Calculated properties

Crystal & System & Theory & Remark & O 1s core-level shift (CLS) from the mean O binding energy in the pristine film [eV] \\
\hline
amorphous oxide with a metal composition of In:Ga:Zn = 1:1:2 & O atom (neighbours Zn at 1.90 Å (which has 4 O), Zn at 2.17 Å (5 O), In at 2.20 Å (4 O), In at 2.34 Å (6 O); 2.48 Å from the defect) at interstitial H (charge -1; as H on metal; nearest metals Zn at 1.8 Å, In at 1.9 Å, Zn at 2.9 Å, Ga at 3.0 Å and Zn at 3.2 Å) & r2SCAN ΔSCF & not checked against measurements; a learned potential made the glass; usually not the lowest form at this charge; without the cell's charged background, about 0.2 eV higher per unit of positive charge & -0.76 \\